First-principles data

formula & case & method & remark & peak cross-section of the O K-edge absorption (1st of 4 peaks) [Mb] & peak cross-section of the O K-edge absorption (2nd of 4 peaks) [Mb] & peak cross-section of the O K-edge absorption (3rd of 4 peaks) [Mb] & peak cross-section of the O K-edge absorption (4th of 4 peaks) [Mb] \\
\hline
InGaZnO$_4$ quenched into the amorphous state at 270 K ps⁻¹ & O atom (neighbours Zn at 1.91 Å (which has 4 O), Zn at 1.92 Å (5 O), In at 2.03 Å (5 O)), pristine structure from quench run 3, 1 eV line broadening, absolute energy scale set by the measured peak of ZnO & r2SCAN with a full core hole & not checked against measurements; a learned potential made the glass & 0.88 & 0.79 & 0.59 & 0.55 \\